Simulation summary

| Formula | Space group | Method | Remark | Result | measured |
|---|---|---|---|---|---|
| MnB13C | Ima2 | r2SCAN meta-GGA | - | maximum atomic magnetic moment μ$_{max}$ 3.82 Bohr magnetons; μ_0M_s 0.00 T; E(lowest non-FM order) − E(FM) -52 meV per magnetic atom | - |
| PaV2Si2C | I4/mmm | r2SCAN meta-GGA | - | maximum atomic magnetic moment μ$_{max}$ 1.15 Bohr magnetons; μ_0M_s 0.00 T; abs(P(E$_{F}$)) 0.00 %; E(lowest non-FM order) − E(FM) -93 meV per magnetic atom | - |
| TiFeSb | P42/mmc | r2SCAN meta-GGA | the magnetic order is undecided | maximum atomic magnetic moment μ$_{max}$ 1.95 Bohr magnetons; μ_0M_s 0.20 T; abs(P(E$_{F}$)) 69 % | - |
| RhPtO$_{4}$ | #10 | r2SCAN meta-GGA | the magnetic order is undecided | maximum atomic magnetic moment μ$_{max}$ 0.38 Bohr magnetons; μ_0M_s 0.18 T; abs(P(E$_{F}$)) 87 %; E(lowest non-FM order) − E(FM) 1 meV per magnetic atom | - |
| Ca2FeGaO5 | Pnma | HSE06 hybrid DFT | - | maximum atomic magnetic moment μ$_{max}$ 3.94 Bohr magnetons; μ_0M_s 0.00 T; E(lowest non-FM order) − E(FM) -182 meV per magnetic atom | - |
| V$_{5}$S$_{9}$ | #62 | r2SCAN meta-GGA | - | maximum atomic magnetic moment μ$_{max}$ 1.81 Bohr magnetons; μ_0M_s 0.31 T; abs(P(E$_{F}$)) 94 %; E(lowest non-FM order) − E(FM) 9 meV per magnetic atom | - |
| PdIr$_{2}$Co | #160 | r2SCAN meta-GGA | - | maximum atomic magnetic moment μ$_{max}$ 2.13 Bohr magnetons; μ_0M_s 0.00 T; abs(P(E$_{F}$)) 0.00 %; E(lowest non-FM order) − E(FM) -9 meV per magnetic atom | - |
| corundum-type vanadium sesquioxide | - | HSE06 hybrid DFT | the magnetic order is undecided | maximum atomic magnetic moment μ$_{max}$ 1.48 Bohr magnetons; μ_0M_s 0.00 T; E(lowest non-FM order) − E(FM) -26.5 meV per magnetic atom | ordered moment 1.2 μB (for V) |
| tungsten pentoxide (W$_{2}$O$_{5}$) | #15 | r2SCAN+U | - | maximum atomic magnetic moment μ$_{max}$ 0.38 Bohr magnetons; μ_0M_s 0.00 T; E(lowest non-FM order) − E(FM) -4 meV per magnetic atom | - |
| Co$_{21}$Ge$_{2}$C$_{6}$ | #225 | GGA-PBEsol | - | maximum atomic magnetic moment μ$_{max}$ 1.64 Bohr magnetons; μ_0M_s 0.71 T; abs(P(E$_{F}$)) 15 %; E(lowest non-FM order) − E(FM) 25 meV per magnetic atom | - |
| Cu2Be3O5 | I-4m2 | r2SCAN+U | - | maximum atomic magnetic moment μ$_{max}$ 0.65 Bohr magnetons; μ_0M_s 0.00 T; E(lowest non-FM order) − E(FM) -6 meV per magnetic atom | - |
| Ni$_{2}$La$_{2}$Se | #194 | r2SCAN meta-GGA | the magnetic order is undecided | maximum atomic magnetic moment μ$_{max}$ 0.33 Bohr magnetons; μ_0M_s 0.04 T; abs(P(E$_{F}$)) 49 %; E(lowest non-FM order) − E(FM) 1 meV per magnetic atom | - |
| Rh$_{6}$InAg$_{24}$GdF$_{48}$ | #2 | r2SCAN meta-GGA | the magnetic order is undecided | maximum atomic magnetic moment μ$_{max}$ 6.83 Bohr magnetons; μ_0M_s 0.07 T; E(lowest non-FM order) − E(FM) 0.0 meV per magnetic atom | - |
| CoLiP$_{2}$O$_{7}$ | #5 | r2SCAN+U | - | maximum atomic magnetic moment μ$_{max}$ 3.10 Bohr magnetons; μ_0M_s 0.00 T; E(lowest non-FM order) − E(FM) -16 meV per magnetic atom | - |
| rhombohedral GdGe26Si26Sb | R3m, rhombohedral | r2SCAN meta-GGA | - | maximum atomic magnetic moment μ$_{max}$ 7.00 Bohr magnetons; μ_0M_s 0.00 T; E(lowest non-FM order) − E(FM) -2 meV per magnetic atom | - |
| Nb$_{2}$CaO$_{4}$ | #63 | r2SCAN meta-GGA | the magnetic order is undecided | maximum atomic magnetic moment μ$_{max}$ 0.06 Bohr magnetons; μ_0M_s 0.04 T; abs(P(E$_{F}$)) 29 %; E(lowest non-FM order) − E(FM) 1 meV per magnetic atom | - |